Calculated properties

Task: estimate the optB88-vdW//rev-vdW-DF2 result for Cl adlayer on the Al-terminated Ni2Al3(10-11) surface (lateral cell area: 1.21 nm²) (remark: not checked against measurements).
Answer: adlayer formation energy per adsorbate at 0.8/nm², with gas-phase Cl2 as the reference state -2.98 eV, adlayer formation energy per adsorbate at 4.1/nm², with gas-phase Cl2 as the reference state -2.85 eV, adlayer formation energy per adsorbate at 5.8/nm², with gas-phase Cl2 as the reference state -2.70 eV, adlayer formation energy per adsorbate at 8.3/nm², with gas-phase Cl2 as the reference state -2.54 eV, adlayer formation energy per adsorbate at 9.9/nm², with gas-phase Cl2 as the reference state -2.43 eV and adlayer formation energy per adsorbate at 10.8/nm², with gas-phase Cl2 as the reference state -2.32 eV

Q: What does r2SCAN on HSE06 geometries give for a La–H defect pair (La_Hf–H_i) in o-HfO2 (Pca21, no. 29) (charge -1, spin 1/2, about C1 symmetry, nucleus: La with 8 O at 2.26 to 3.02 Å and 1 H at 2.34 Å, part of the defect, 2.34 Å from the atom with the most spin) (remark: this charge is never the stable one; the electron may be partly the host's own; the isotropic part lacks core polarization)?
A: The isotropic hyperfine constant a_iso of ¹³⁹La is -6.17 MHz and the anisotropic ¹³⁹La hyperfine coupling constant b (A∥ = a + 2b) is 4.49 MHz.

Q: What does optB88-vdW//rev-vdW-DF2 give for CH2N(ads) → HCN(ads) + H(ads) on Mo3Si(110) (Si termination, Si precoverage 17.7 nm⁻²) (lateral cell area: 1.35 nm²) (remark: the same calculation in rev-vdW-DF2 missed its lab check on clean surfaces' barriers; the surface itself rearranges; the search may have missed a lower arrangement of the layer)?
A: The coverage-induced shift of the transition-state energy from its clean-surface value, both relative to the gas phase is 0.11 eV.

Q: What does LAK on r2SCAN geometries give for an O atom (bonded to 3 In and 1 Ga; 3.14 Å from the defect) at an O vacancy (charge +2; the missing O was bonded to 2 In and 2 Ga; nearest metals Ga at 2.0 Å, Ga at 2.1 Å, In at 2.6 Å, In at 2.7 Å and In at 3.6 Å) in In-Ga-O in the amorphous phase (In:Ga at. ratio 3:1) (remark: such values missed their lab check; a learned potential made the glass; the sign means little, as η is near 1)?
A: The ¹⁷O quadrupole coupling C_Q (eQV_zz/h) is -1.29 MHz.

Task: estimate the RPBE//r2SCAN+rVV10 result for the reaction GeH3* → GeH2* + H* (decomposition of an adsorbed fragment; the group's H moves to a surface Ge atom that is three or more bonds from its site) at the two atoms of one dimer (Ge-GeH3 and Ge-H) on otherwise adsorbate-free Ge(001)-2×1 at −1.5% in-plane strain (lateral cell area of 2.48 nm²) (remark: not checked against measurements).
Answer: reaction energy (ΔE_rxn) 0.73 eV and ΔEr (product at best site found) -0.19 eV

Task: estimate the RPBE result for a 5-atom Zn cluster on bare distorted cubic TaN(100) (unreacted with the surface) (remark: the same calculation in r2SCAN+rVV10 missed its lab check; a larger cell may hold a lower, longer shape; a soft, vacancy-free slab, unlike the real crystal).
Answer: ΔE(upright or heaped − flat-lying) 0.24 eV

Q: What does RPBE//rev-vdW-DF2 give for the reaction IrCl(CO)3* + Si* → Ir(CO)3* + SiCl* on Ir(111) precovered with 7.8 Si per nm² (1.03 nm² cell) (remark: the barrier may be far too high, as the path may not begin at the reactant's lowest pose; only an estimate, as no saddle converged)?
A: The coverage-induced shift of the transition-state energy from its clean-surface value, both relative to the gas phase is 1.91 eV.

Task: estimate the r2SCAN+rVV10 on rescaled r2SCAN geometries result for P trapped at a vacancy of N in Ti2N (P42/mnm) (remark: not checked against measurements; the lowest interstitial has a host atom off its site, which may take a high barrier to reach; in the undisturbed crystal it would dissolve less, bind to vacancies more strongly and perhaps move faster).
Answer: log10 of the vacancy-to-host-atom ratio at which half of the phosphorus is trapped at 100 °C -25.8, log10 of the vacancy-to-host-atom ratio at which half of the phosphorus is trapped at 400 °C -14.1 and log10 of the vacancy-to-host-atom ratio at which half of the phosphorus is trapped at 800 °C -8.7

Task: estimate the binary-encounter-Bethe (BEB) theory on G0W0 levels//ωB97X-D3(BJ) result for gaseous Pt(OH)(hfac) (name: (hexafluoroacetylacetonato)(hydroxo)platinum) (remark: not checked against measurements).
Answer: total electron ionization cross section at 70 eV 25.4 Å², total electron ionization cross section at 100 eV 26.5 Å², total electron ionization cross section at 200 eV 23.3 Å², total electron ionization cross section at 500 eV 14.9 Å² and total electron ionization cross section at 1000 eV 9.36 Å²

Q: What does r2SCAN give for an H atom (neighbours Zn at 1.62 Å (which has 3 O), Zn at 1.68 Å (3 O); nearest O at 2.57 and 2.81 Å) at an O vacancy holding one H (charge +1; as H on metal; the missing O was bonded to 1 Ga and 2 Zn; nearest metals Zn at 1.7 Å, Zn at 1.8 Å, Ga at 2.9 Å, Zn at 3.0 Å and Zn at 3.5 Å) in Ga-Zn-O in the amorphous phase (Ga:Zn at. ratio 1:5) (remark: such values missed their lab check, which had only other elements; a learned potential made the glass)?
A: The ²H quadrupole coupling C_Q (eQV_zz/h) is 0.091 MHz and the asymmetry parameter η of the electric field gradient tensor is 0.09.

Task: estimate the r2SCAN+rVV10 result for the band of the Si-N stretch of NH2 bonded to Si (one mode per cell) at the reacting site after the step N-Hf(NH2)(NMe2)2* + NH3 → N-Hf(NH2)2(NMe2)* + HNMe2 (earlier: Hf(NMe2)4 binds at N-H and loses NMe2 as HNMe2, then NH3 replaces the grafted group's NMe2 with NH2, releasing HNMe2) on (0001) face of beta-Si3N4 carrying 6.0 NH2 sites and 6.0 NH sites per nm² (A_cell = 1.5 nm²) (remark: the product may have lower forms).
Answer: mean internuclear distance r of the bonds taking part in the stretch 1.710 Å and interatomic force constant along the bond axis, from the Cartesian Hessian 21.7 eV/Å²

Task: estimate the RPBE//rev-vdW-DF2 result for the reaction Ru(Me-amd)2(CO)2* → Ru(Me-amd)(CO)2* + Me-amd* on Ru(10-15) precovered with 5.9 O per nm² (1.69 nm² cell, Me-amd: N,N'-dimethylacetamidinate) (remark: the layer rearranges into a higher form than its reference, and a lower one may exist; the search may have missed a lower arrangement of the layer; the reactant is unbound in this method, so this means little).
Answer: activation barrier relative to the adsorbed reactant 0.02 eV

Task: estimate the LAK on r2SCAN+rVV10 geometries result for hexagonal 2H-MoS2 (P63/mmc) with Mo sites 4.17% occupied by Ru (7.7×10²⁰ dopants/cm³) (no SOC, bulk layered, periodic neutral dopants at the undoped r2SCAN+rVV10 lattice constants, mm2 site) (remark: not checked against measurements; another form is close in energy, and other methods may prefer it).
Answer: change in energy on doping of the lowest level arising from the conduction band edge splitting -0.174 eV, unfolded spectral weight of the lowest component of the split conduction band minimum 12 %, ΔE of the second-lowest split CBM level (doped minus undoped) 0.020 eV, spectral weight of the second-lowest level of the split conduction band edge 63 %, energy shift upon doping of the third-lowest level of the split conduction band minimum 0.125 eV and spectral weight of level 3 (third-lowest in energy) of the split conduction band edge 9 %

Task: estimate the r2SCAN ΔSCF on r2SCAN+rVV10 geometries result for a C atom (in C9H24HfN3; bonded to 3 H and N; one of 3 alike) of the adsorbed product of the step O-H* + Hf(NEtMe)4 → O-Hf(NEtMe)3* + HNEtMe on chlorinated (0001) surface of α-Al2O3 carrying 5.1 terminal (singly bonded) Cl and 5.1 bridging OH per nm² (θ = 0.73 nm⁻²) (remark: not checked against measurements; the product may have lower forms).
Answer: carbon 1s core-electron binding-energy shift relative to C bonded to 3 H and N in gaseous Hf(NEtMe)4, averaged over 4 such atoms 1.38 eV, initial-state term of the C 1s BE shift, ref. C bonded to 3 H and N in gaseous Hf(NEtMe)4 (average of 4 such atoms) 2.42 eV and relaxation part of the C 1s core-level binding-energy shift relative to C with 3 H and N neighbors in isolated gas-phase tetrakis(ethylmethylamino)hafnium, averaged over 4 such atoms -1.04 eV

Q: What does r2SCAN give for an O atom (bonded to 2 Ga and 1 Zn; 2.86 Å from the defect) at an O vacancy with one H 2.6 Å away (charge -1; as H on metal; the missing O was bonded to 2 In and 2 Zn; the metals nearest to the vacant site are In at 1.6 Å, In at 2.0 Å, Zn at 2.2 Å, Zn at 2.3 Å and Ga at 3.4 Å) in a-InGaZnO4 (low density, 5.24 g/cc) (remark: such values missed their lab check; a learned potential made the glass; metals trap two of the electrons, and in HSE06 such forms are almost never as stable as charge +1)?
A: The ¹⁷O quadrupole coupling C_Q (eQV_zz/h) is 4.52 MHz and the asymmetry parameter η of the electric field gradient tensor is 0.72.

Task: estimate the r2SCAN+rVV10//rev-vdW-DF2 result for the elementary step BF2* + * → BF* + F* on Rh(100) (remark: not checked against measurements).
Answer: reaction energy with each species adsorbed separately 0.00 eV

Q: What does ωB97M-V//ωB97X-D3(BJ) give for the gas-phase dissociation Zr(NH2)3(NMe2)⁺ → Zr(NH2)3 + NMe2⁺ (rearranged) (remark: not checked against measurements)?
A: The reaction energy for dissociation at 0 K is 2.39 eV.

Q: What does LDA give for polar orthorhombic (Pca21) Hf0.5Zr0.5O2 with Ti on 12.5% of the cation sites ((001) film at -2% biaxial strain, one quasi-random Hf14Zr14Ti4O64 cell) (remark: not checked against measurements)?
A: The unit-cell dimension a is 5.068 Å, the cell parameter b is 4.854 Å and the lattice constant c is 5.053 Å.

Q: What does HISS give for a C–H defect pair (C_Si–H_i) in alpha-quartz SiO2 (total magnetic moment 1 μB for q = 0 and 0 μB for q = -1, metastable configuration at q = -1) (remark: it has rearranged away from the named sites; one charge is never the lowest (negative U); such values missed their lab check)?
A: The vertical electron photoionization energy of the defect in charge state -1 is 4.09 eV and the vertical emission energy for radiative capture of a hole by the defect in charge state -1 is 4.89 eV.

Task: estimate the r2SCAN+rVV10 result for the ligand transfer F* + SiCl4 → Cl* + SiFCl3, which hands Cl to a top Ga atom (originally bonded to 5 F; already with 1 Cl in place of as many F) on fivefold-coordinated site on GaF3(01-12) (A = 2.01 nm² per surface cell) (remark: not checked against measurements; other bonds change too; the ligand ends on another atom).
Answer: energy of the separated products relative to the separated reactants -0.91 eV and desorption energy (E_des) of the gas-phase product 0.36 eV

Q: What does r2SCAN give for a Ga atom (bonded to 5 O; 2.55 Å from the defect) at interstitial H (charge +1; as a hydroxyl; nearest metals Zn at 2.5 Å, Ga at 2.5 Å, Ga at 2.6 Å, Zn at 2.6 Å and Ga at 2.7 Å) in amorphous InGaZnO_x (In/Ga/Zn molar ratio 1/4/1) (remark: such values missed their lab check; a learned potential made the glass)?
A: The gallium-71 quadrupolar coupling C_Q is -14.6 MHz and the asymmetry parameter η of the electric field gradient tensor is 0.61.

Q: What does HSE06 ΔSCF on r2SCAN geometries give for a Ga atom (neighbours O at 1.82, 1.82, 1.84 and 1.93 Å; nearest metal Zn at 2.82 Å; 3.68 Å from the defect) at an O vacancy (charge +2; the missing O was bonded to 1 In, 1 Ga and 2 Zn; nearest metals Ga at 2.0 Å, Zn at 2.1 Å, Zn at 2.5 Å, In at 2.7 Å and Ga at 3.5 Å) in amorphous InGaZnO_x (In/Ga/Zn molar ratio 1/3/2) (remark: not checked against measurements; a learned potential made the glass; includes a lasting rearrangement of the glass; without the cell's charged background, about 0.2 eV higher per unit of positive charge)?
A: The XPS chemical shift ΔEb of the Ga 2p level relative to its mean in the defect-free film is 0.17 eV.

Q: What does rev-vdW-DF2 give for Al solute at the Ru(0001)∥BLG coincidence-lattice interface (one solute per 0.82 nm² of interface, 13:16 surface-cell match, rotation angle 13.9°, graphene under -1% and -1% in-plane strain) (remark: not checked against measurements; an idealized interface, with no sites tried inside the graphene)?
A: The E_seg at the most favorable segregation site, relative to a substitutional site in bulk Ru (negative if bound) is -0.94 eV.

Q: What does ωB97M-V/SMD//B3LYP-D4 give for the first saddle point on the aqueous path for Si-N bond cleavage in Si(NHSiH3)F2-NHSiH3, a cluster model of silicon nitride, by OH⁻ with N(CH3)4⁺ (3 further explicit waters, etchant at 1 mol/L, its parts already together, associative path; at this point: Si-O forms and H transfer) (remark: the vibrations don't confirm a saddle)?
A: The Si-N WBO (bond to leaving group) is 0.83, the q_IAO(central Si) is 1.94 e, the leaving-nitrogen IAO charge is -1.22 e and the Si-O Wiberg bond order (forming bond) is 0.04.